Computed values

Within r2SCAN, the Σ27 (552)[1-10] symmetric tilt grain boundary in fcc Al (remark: not checked against measurements) is found to have a work of separation to the crystal's plain, relaxed faces of 1.52 J/m² and a work of cleaving the perfect crystal on the boundary's planes of 2.16 J/m².